* Mg6SnO8 (magnesium tin oxide) (Fm-3m, no. 225): HSE06 hybrid DFT computed lowest direct bandgap 5.614 eV